Calculated properties

cobalt vanadium oxide (Co₃V₂O₈) (space group P1̄) by DFT-r2SCAN (remark: without LO-TO splitting) => top optical phonon 868 cm-1